Computed values

At the r²SCAN on HSE06 geometries level, the Zn_Si–Fᵢ pair in c-silicon (charge 0, spin 1/2, about Cs symmetry, nucleus: Si with 4 Si at 2.35 to 2.36 Å, 5.77 Å from the atom with the most spin) (remark: the isotropic part lacks core polarization) shows an isotropic ²⁹Si hyperfine coupling a of -10.7 MHz and an axial ²⁹Si hyperfine coupling b (A∥ = a + 2b) of -1.91 MHz.